Calculated properties

With r2SCAN, we obtain for Pb substituting for Al in 2H-CuAlO2 (space group P63/mmc) (12.5% Pb) a calculated gap between filled and empty levels of 0.000 eV.

With DD-RSH-CAM, we obtain for a neutral vacant As site (site 1 of 2) in ScYAs2O8 (space group I-4m2) (36-atom supercell) a calculated gap between filled and empty levels of 1.111 eV, a net spin moment of the cell of 5 μB and a largest spin moment on one atom of 1.170 μB.

With ωB97X, we obtain for Se substituting for Cl (site 1 of 2) in Na2CdSnCl6 (space group R3) (1 in 24) a calculated gap between filled and empty levels of 5.587 eV, a net spin moment of the cell of 1 μB and a largest spin moment on one atom of 0.271 μB.

Calculations on substitutional vanadium on the Co site in NbCo3Li2O8 (space group P63mc) (on 1 of 6 sublattice sites) with PBEsol yield a calculated gap between filled and empty levels of 0.000 eV.

Calculations on substitutional Ni on the In site in cubic InP (space group F-43m) (on 1 of 16 sublattice sites) with HSE06 yield a calculated gap between filled and empty levels of 0.482 eV, a net spin moment of the cell of 3 μB and a largest spin moment on one atom of 1.473 μB.

With HSE06, we obtain for a neutral vacant Mg site (site 2 of 2) in Y2Mg3Si3N8 (space group Pm) (32-atom supercell) a calculated gap between filled and empty levels of 1.203 eV, a net spin moment of the cell of 2 μB and a largest spin moment on one atom of 0.677 μB.

With HSE06, we obtain for a neutral Al-on-As antisite (site 2 of 3) in AlGa5As3Sb3 (space group Pm) (24-atom supercell) a calculated gap between filled and empty levels of 0.000 eV.

With r2SCAN+D3(BJ), we obtain for substitutional Bi on the S site (site 1 of 5) in Sn3TiS5Se3 (space group Pm) (20% Bi substitution) a calculated gap between filled and empty levels of 0.000 eV.

With HSE06, we obtain for a neutral vacant In site (site 1 of 2) in In2CdGeO6 (space group R3) (40-atom supercell) a calculated gap between filled and empty levels of 1.780 eV, a net spin moment of the cell of 3 μB and a largest spin moment on one atom of 0.580 μB.

Calculations on CdSn3Se4 (space group R-3m) with HSE06 yield a calculated gap between filled and empty levels of 0.156 eV.

Calculations on a neutral H interstitial in MgNb2S4 (space group Pnnm) (28-atom cell) with HSE06 (remark: doubtful: a missing or small moment may come from starting with too little spin, or none) yield a calculated gap between filled and empty levels of 0.000 eV.

With r2SCAN, we obtain for substitutional Sn on the In site (site 6 of 7) in GaIn7As6Sb2 (space group Pm) (on 1 of 14 sublattice sites) a calculated gap between filled and empty levels of 0.000 eV.